Simulation summary

* hydroxylated α-Al2O3(1-102), with 4.1 terminal OH and 4.1 bridging OH per nm², after adsorbing 0.8 HF per nm², removal of one surface atom as H2O(g), 1.22 nm² cell: rev-vdW-DF2//r²SCAN+rVV10 (remark: not checked against measurements; an upper bound; the starting surface has a lower form) minimum removal energy over the sites sampled, any ligands coming from the surface 1.68 eV
* diamond(111), with one H on each top C atom, after adsorbing 18.3 O per nm², removal of one surface atom as CO(g), 0.88 nm² cell: rev-vdW-DF2//r²SCAN+rVV10 (remark: not checked against measurements; an upper bound) minimum removal energy over the sites sampled, any ligands coming from the surface 5.89 eV